First-principles data

Si-doped tetragonal HfO2 (P42/nmc, 12.5% cation substitution) with dopants sequentially filling adjacent cation planes perpendicular to the a axis of the polar phase, fully relaxed Hf28Si4O64 supercell
functional: DFT-LDA
remark: the same calculation in r2SCAN+rVV10 missed its lab check; the tetragonal cell is distorted, and is tetragonal only on average
one third of the trace of the static dielectric tensor at fixed strain: 24.8
lowest principal low-frequency permittivity at constant strain, electronic plus ionic: 17.7
intermediate principal static dielectric constant (strain-clamped): 28.0
highest principal component of the static clamped-strain permittivity: 28.9

Mg-doped rutile TiO2 with 2 Mg replacing Ti and 2 O vacancies per 8 formula units, lowest-energy configuration found, relaxed to zero stress, space group P1, ideal rutile axes with a ≤ b, single domain at 0 K and constant strain
functional: r²SCAN+rVV10 with PBEsol's Born charges and ε∞
remark: this method missed its lab check; the rutile cell is probably only metastable; undoped rutile TiO2 comes out much too soft
mean static relative permittivity: 23.1
zero-frequency relative permittivity along a: 24.8
static relative permittivity along the b axis: 25.6
static relative permittivity along the c axis: 19.1

orthorhombic Pca2_1 Hf0.5Zr0.5O2:Sc (6.25% of cation sites) with compensating vacancies on 1.56% and additional uncompensated vacancies on 1.56% of the O sites, relaxed lattice parameters and positions (zero stress), one Hf15Zr15Sc2O62 SQS, no configurational averaging
functional: r²SCAN
remark: not checked against measurements
one third of the trace of the static dielectric tensor at fixed strain: 23.5
tr(ε∞)/3: 5.03
static k value along the long a-axis at fixed strain: 20.5
κ along b (static, fixed strain): 24.8
εcc(0) at fixed strain, c being the polar axis: 25.4

polar orthorhombic (Pca21) HfO2 with Er on 6.25% of the cation sites and compensating vacancies on 1.56% of the O sites, (001) film at 0% biaxial strain, one quasi-random Hf30Er2O63 cell
functional: r²SCAN+rVV10
remark: not checked against measurements
one third of the trace of the static dielectric tensor at fixed strain: 20.9
clamped out-of-plane dielectric constant of the film (static): 21.9
tr(ε∞)/3: 4.67
static k value along the long a-axis at fixed strain: 18.6
κ along b (static, fixed strain): 22.2
εcc(0) at fixed strain, c being the polar axis: 21.9

Ce-doped monoclinic HfO2 (P21/c) with 3.12% of cation sites substituted, relaxed lattice parameters and positions (zero stress), one Hf31CeO64 SQS, no configurational averaging
functional: r²SCAN
one third of the trace of the static dielectric tensor at fixed strain: 18.1
lowest principal low-frequency permittivity at constant strain, electronic plus ionic: 15.0
intermediate principal static dielectric constant (strain-clamped): 18.7
highest principal component of the static clamped-strain permittivity: 20.6

polar orthorhombic (Pca21) Hf0.5Zr0.5O2 with Ge on 6.25% of the cation sites, (111) film, +2% epitaxial strain, one Hf15Zr15Ge2O64 SQS supercell
functional: r²SCAN
remark: not checked against measurements
one third of the trace of the static dielectric tensor at fixed strain: 32.0
clamped out-of-plane dielectric constant of the film (static): 30.4
tr(ε∞)/3: 4.79
static k value along the long a-axis at fixed strain: 20.0
κ along b (static, fixed strain): 33.0
εcc(0) at fixed strain, c being the polar axis: 43.0

t-phase HfO2 (space group P42/nmc) with 6.25 cation% Y and 6.25 cation% Ta, epitaxial constraint: polar phase (001), biaxial strain -2%, orientation of lowest energy for this phase, 1 SQS, Hf28Y2Ta2O64
functional: r²SCAN+rVV10
remark: this method missed its lab check; the tetragonal cell is distorted, and is tetragonal only on average
one third of the trace of the static dielectric tensor at fixed strain: 29.9
out-of-plane static dielectric constant at fixed strain, with the fourfold axis along the film normal: 18.7
lowest principal low-frequency permittivity at constant strain, electronic plus ionic: 18.6
intermediate principal static dielectric constant (strain-clamped): 31.4
highest principal component of the static clamped-strain permittivity: 39.6

polar Pca2₁ ZrO2 containing Mg on 9.38% of cation sites together with compensating O-site vacancies on 4.69% of O sites, relaxed lattice parameters and positions (zero stress), one Zr29Mg3O61 SQS, no configurational averaging
functional: r²SCAN
remark: a more distorted form of the stress-free polar phase is lower
one third of the trace of the static dielectric tensor at fixed strain: 27.8
static k value along the long a-axis at fixed strain: 21.5
κ along b (static, fixed strain): 26.4
εcc(0) at fixed strain, c being the polar axis: 35.6

BaSnO3 in its perovskite form, (001) film, -1% epitaxial strain, P4/mmm phase, pseudocubic a ≤ b, monodomain, at constant strain and T = 0 K
functional: r²SCAN+rVV10 with PBEsol's Born charges and ε∞
remark: not checked against measurements; functionals give different space groups
mean static relative permittivity: 17.7
zero-frequency dielectric constant for E ⊥ film plane: 19.3
zero-frequency relative permittivity along a: 16.9
static relative permittivity along the b axis: 16.9
static relative permittivity along the c axis: 19.3

P21/c Hf0.5Zr0.5O2 with 6.25% of the cations replaced by Lu, charge-balanced by O vacancies at 1.56% site concentration, relaxed lattice parameters and positions (zero stress), one Hf15Zr15Lu2O63 SQS, no configurational averaging
functional: DFT-LDA
one third of the trace of the static dielectric tensor at fixed strain: 18.1
lowest principal low-frequency permittivity at constant strain, electronic plus ionic: 15.1
intermediate principal static dielectric constant (strain-clamped): 18.8
highest principal component of the static clamped-strain permittivity: 20.3

P21/c Hf0.5Zr0.5O2 with 6.25% of the cations replaced by Mg, charge-balanced by O vacancies at 3.12% site concentration, epitaxial constraint: polar phase (001), biaxial strain +2%, orientation of lowest energy for this phase, 1 SQS, Hf15Zr15Mg2O62
functional: GGA-PBEsol
remark: not checked against measurements
one third of the trace of the static dielectric tensor at fixed strain: 18.6
static permittivity normal to the film at fixed strain, with its long axis in the film's plane and its twofold axis in the film's plane: 20.3
tr(ε∞)/3: 4.96
lowest principal low-frequency permittivity at constant strain, electronic plus ionic: 16.2
intermediate principal static dielectric constant (strain-clamped): 19.1
highest principal component of the static clamped-strain permittivity: 20.3

t-phase (P42/nmc) ZrO2 containing 12.5 at.% La on a cation basis and compensating V_O on 3.12% of the O sites, with La successively filling adjacent cation planes parallel to (001) of the polar phase, fully relaxed Zr28La4O62 supercell
functional: HSE
remark: the same calculation in r2SCAN+rVV10 missed its lab check; the tetragonal cell is distorted, and is tetragonal only on average
one third of the trace of the static dielectric tensor at fixed strain: 44.4
lowest principal low-frequency permittivity at constant strain, electronic plus ionic: 36.1
intermediate principal static dielectric constant (strain-clamped): 46.1
highest principal component of the static clamped-strain permittivity: 50.9